Calculated properties

According to LAK on r2SCAN geometries, interstitial H (charge 0; as H on metal; nearest metals Zn at 1.7 Å, Zn at 1.8 Å, Zn at 2.9 Å, In at 3.1 Å and Zn at 3.2 Å) in a-In-Zn-O (cation ratio In:Zn = 1:2) (remark: not checked against measurements; a learned potential made the glass; this form is never the stable one in HSE06) has an In, Ga and H hyperfine-induced ESR width (SD of the full spectrum about its centre) of 13.1 mT, a residual In, Ga and H hyperfine-induced ESR width without the dominant nucleus (SD of the full spectrum about its centre) of 9.8 mT and a PR_spin (fraction of cell, ≈160 atoms) of 0.061.
According to HSE06 on r2SCAN geometries, an O vacancy (charge +1; the missing O was bonded to 2 In and 1 Ga; nearest metals Ga at 1.9 Å, In at 1.9 Å, In at 2.5 Å, Zn at 3.2 Å and In at 3.5 Å) in low-density amorphous InGaZnO4 (5.53 g/cm³) (remark: not checked against measurements; a learned potential made the glass; this form is never the stable one in HSE06) has an In, Ga and H hyperfine-induced ESR width (SD of the full spectrum about its centre) of 110.7 mT, a residual In, Ga and H hyperfine-induced ESR width without the dominant nucleus (SD of the full spectrum about its centre) of 41.7 mT and a PR_spin (fraction of cell, ≈170 atoms) of 0.049.
At the LAK on r2SCAN geometries level, an O vacancy (charge +1; the missing O was bonded to 1 Ga and 3 Zn; nearest metals Zn at 1.9 Å, Zn at 1.9 Å, Ga at 2.0 Å, Zn at 2.1 Å and Zn at 3.7 Å) in a-Ga-Zn-O (cation ratio Ga:Zn = 1:1) (remark: not checked against measurements; a learned potential made the glass; this form is never the stable one in HSE06) shows an In, Ga and H hyperfine-induced ESR width (SD of the full spectrum about its centre) of 6.6 mT, a residual In, Ga and H hyperfine-induced ESR width without the dominant nucleus (SD of the full spectrum about its centre) of 3.7 mT and a PR_spin (fraction of cell, ≈160 atoms) of 0.087.
According to HSE06 on r2SCAN geometries, an O vacancy (charge +1; the missing O was bonded to 3 Ga; nearest metals Ga at 1.8 Å, Ga at 1.9 Å, Ga at 2.9 Å, Zn at 3.7 Å and Ga at 3.7 Å) in a-Ga-Zn-O (cation ratio Ga:Zn = 5:1) (remark: not checked against measurements; a learned potential made the glass; this form is never the stable one in HSE06) has an In, Ga and H hyperfine-induced ESR width (SD of the full spectrum about its centre) of 127.0 mT, a residual In, Ga and H hyperfine-induced ESR width without the dominant nucleus (SD of the full spectrum about its centre) of 12.0 mT and a PR_spin (fraction of cell, ≈170 atoms) of 0.024.
At the HSE06 on r2SCAN geometries level, an O vacancy holding one H (charge 0; with one electron trapped on metals) in amorphous In-Ga-Zn oxide (In:Ga:Zn = 4:1:1) (remark: not checked against measurements; a learned potential made the glass; such forms are almost never the stable ones; most sites may ionize in a larger cell; some sites aren't minima in HSE06; some sites ionize in HSE06) shows an average overall EPR linewidth (standard deviation) from In, Ga and H hyperfine interactions for 7 sites of 238.5 mT, a minimum standard deviation of the full EPR spectrum due to In, Ga and H hyperfine coupling among 7 sites of 82.7 mT, a maximum standard deviation of the full EPR spectrum due to In, Ga and H hyperfine coupling among 7 sites of 502.1 mT and a 1σ variation in the total rms hyperfine broadening of the ESR spectrum by In, Ga and H nuclei over 7 sites of 152.7 mT.
At the LAK on r2SCAN geometries level, an O vacancy (charge +1; the missing O was bonded to 1 Ga and 3 Zn; nearest metals Ga at 1.6 Å, Zn at 2.0 Å, Zn at 2.1 Å, Zn at 2.3 Å and Zn at 3.3 Å) in a-In–Ga–Zn–O with cation ratio In:Ga:Zn = 1:1:2 (remark: not checked against measurements; a learned potential made the glass; this form is never the stable one in HSE06) shows an In, Ga and H hyperfine-induced ESR width (SD of the full spectrum about its centre) of 49.7 mT, a residual In, Ga and H hyperfine-induced ESR width without the dominant nucleus (SD of the full spectrum about its centre) of 7.1 mT and a PR_spin (fraction of cell, ≈160 atoms) of 0.057.
According to LAK on r2SCAN geometries, an O vacancy holding two H (charge +1; as H2; the missing O was bonded to 4 Ga; nearest metals Ga at 1.9 Å, Ga at 2.2 Å, Ga at 2.3 Å, Ga at 2.3 Å and Ga at 3.3 Å) in a-In-Ga-O (cation ratio In:Ga = 1:2) (remark: not checked against measurements; a learned potential made the glass; this form is never the stable one in HSE06) has an In, Ga and H hyperfine-induced ESR width (SD of the full spectrum about its centre) of 74.2 mT, a residual In, Ga and H hyperfine-induced ESR width without the dominant nucleus (SD of the full spectrum about its centre) of 13.4 mT and a PR_spin (fraction of cell, ≈180 atoms) of 0.041.
According to HSE06 on r2SCAN geometries, an O vacancy (charge +1; the missing O was bonded to 4 Ga; nearest metals Ga at 1.9 Å, Ga at 2.2 Å, Ga at 2.3 Å, Ga at 2.4 Å and Ga at 3.5 Å) in a-In-Ga-O (cation ratio In:Ga = 1:5) (remark: not checked against measurements; a learned potential made the glass; it may ionize in a larger cell; this form is never the stable one in HSE06) has an In, Ga and H hyperfine-induced ESR width (SD of the full spectrum about its centre) of 81.5 mT, a residual In, Ga and H hyperfine-induced ESR width without the dominant nucleus (SD of the full spectrum about its centre) of 20.1 mT and a PR_spin (fraction of cell, ≈180 atoms) of 0.033.
At the HSE06 on r2SCAN geometries level, an O vacancy (charge +1; the missing O was bonded to 1 In, 2 Ga and 1 Zn; nearest metals Ga at 1.8 Å, In at 1.9 Å, Ga at 2.1 Å, Zn at 2.5 Å and Zn at 3.5 Å) in a-In–Ga–Zn–O with cation ratio In:Ga:Zn = 1:2:1 (remark: not checked against measurements; a learned potential made the glass; this form is never the stable one in HSE06) shows an In, Ga and H hyperfine-induced ESR width (SD of the full spectrum about its centre) of 135.9 mT, a residual In, Ga and H hyperfine-induced ESR width without the dominant nucleus (SD of the full spectrum about its centre) of 40.3 mT and a PR_spin (fraction of cell, ≈170 atoms) of 0.045.
According to DFT (r2SCAN), an O vacancy (charge +1; the missing O was bonded to 2 In, 1 Ga and 1 Zn; nearest metals Ga at 2.0 Å, Zn at 2.5 Å, In at 2.7 Å, In at 3.1 Å and In at 3.6 Å) in a-In–Ga–Zn–O with cation ratio In:Ga:Zn = 3:2:1 (remark: not checked against measurements; a learned potential made the glass; it may ionize in a larger cell; this form is never the stable one in HSE06) has an In, Ga and H hyperfine-induced ESR width (SD of the full spectrum about its centre) of 91.1 mT, a residual In, Ga and H hyperfine-induced ESR width without the dominant nucleus (SD of the full spectrum about its centre) of 46.0 mT and a PR_spin (fraction of cell, ≈170 atoms) of 0.036.
At the LAK on r2SCAN geometries level, an O vacancy holding two H (charge +1; as one H on metal and a hydroxyl; the missing O was bonded to 2 In and 1 Ga; nearest metals Ga at 1.9 Å, In at 2.4 Å, In at 2.5 Å, Zn at 3.2 Å and Zn at 3.7 Å) in a-In–Ga–Zn–O with cation ratio In:Ga:Zn = 5:1:6 (remark: not checked against measurements; a learned potential made the glass; this form is never the stable one in HSE06) shows an In, Ga and H hyperfine-induced ESR width (SD of the full spectrum about its centre) of 696.6 mT, a residual In, Ga and H hyperfine-induced ESR width without the dominant nucleus (SD of the full spectrum about its centre) of 14.5 mT and a PR_spin (fraction of cell, ≈160 atoms) of 0.026.
At the HSE06 on r2SCAN geometries level, an O vacancy (charge +1; the missing O was bonded to 3 Ga; nearest metals Ga at 1.9 Å, Ga at 2.3 Å, Ga at 2.5 Å, Ga at 2.7 Å and Ga at 2.9 Å) in amorphous Ga2O3 (remark: not checked against measurements; a learned potential made the glass; the structure isn't a minimum in HSE06; this form is never the stable one in HSE06) shows an In, Ga and H hyperfine-induced ESR width (SD of the full spectrum about its centre) of 116.6 mT, a residual In, Ga and H hyperfine-induced ESR width without the dominant nucleus (SD of the full spectrum about its centre) of 5.8 mT and a PR_spin (fraction of cell, ≈180 atoms) of 0.023.
According to DFT (r2SCAN), an O vacancy holding one H (charge 0; as H on metal; the missing O was bonded to 3 Ga; nearest metals Ga at 1.9 Å, Ga at 1.9 Å, Ga at 2.5 Å, Ga at 3.3 Å and Ga at 3.3 Å) in a-In–Ga–Zn–O with cation ratio In:Ga:Zn = 1:3:2 (remark: not checked against measurements; a learned potential made the glass; this form is never the stable one in HSE06) has an In, Ga and H hyperfine-induced ESR width (SD of the full spectrum about its centre) of 69.4 mT, a residual In, Ga and H hyperfine-induced ESR width without the dominant nucleus (SD of the full spectrum about its centre) of 7.4 mT and a PR_spin (fraction of cell, ≈170 atoms) of 0.041.
According to DFT (r2SCAN), interstitial H (charge 0; as H on metal; nearest metals Zn at 1.7 Å, Zn at 1.7 Å, Zn at 2.8 Å, Zn at 3.0 Å and Zn at 3.1 Å) in a-In–Ga–Zn–O with cation ratio In:Ga:Zn = 1:3:6 (remark: not checked against measurements; a learned potential made the glass; the structure isn't a minimum in HSE06; this form is never the stable one in HSE06) has an In, Ga and H hyperfine-induced ESR width (SD of the full spectrum about its centre) of 8.0 mT, a residual In, Ga and H hyperfine-induced ESR width without the dominant nucleus (SD of the full spectrum about its centre) of 2.2 mT and a PR_spin (fraction of cell, ≈150 atoms) of 0.056.
According to LAK on r2SCAN geometries, an O vacancy (charge +1; the missing O was bonded to 2 In and 2 Ga; nearest metals Ga at 1.8 Å, In at 2.5 Å, Ga at 2.6 Å, In at 2.8 Å and Ga at 3.4 Å) in amorphous In-Ga oxide (In:Ga = 2:1) (remark: not checked against measurements; a learned potential made the glass; it may ionize in a larger cell; this form is never the stable one in HSE06) has an In, Ga and H hyperfine-induced ESR width (SD of the full spectrum about its centre) of 108.6 mT, a residual In, Ga and H hyperfine-induced ESR width without the dominant nucleus (SD of the full spectrum about its centre) of 21.9 mT and a PR_spin (fraction of cell, ≈180 atoms) of 0.030.
According to HSE06 on r2SCAN geometries, an O vacancy (charge +1; the missing O was bonded to 2 In and 2 Zn; nearest metals Zn at 1.8 Å, Zn at 1.9 Å, In at 2.0 Å, In at 2.4 Å and Ga at 3.7 Å) in a-In–Ga–Zn–O with cation ratio In:Ga:Zn = 2:1:1 (remark: not checked against measurements; a learned potential made the glass; it may ionize in a larger cell; this form is never the stable one in HSE06) has an In, Ga and H hyperfine-induced ESR width (SD of the full spectrum about its centre) of 219.8 mT, a residual In, Ga and H hyperfine-induced ESR width without the dominant nucleus (SD of the full spectrum about its centre) of 43.0 mT and a PR_spin (fraction of cell, ≈170 atoms) of 0.076.